Computed values

DFT (r2SCAN) run on PdCu5Ti2 (I4/mmm, No. 139) (remark: doubtful: the cell and its end members may not have kept one structure) finished: formation energy referenced to the Pm-3m phases of TiPd3 and TiCu3 = 11.02 meV/atom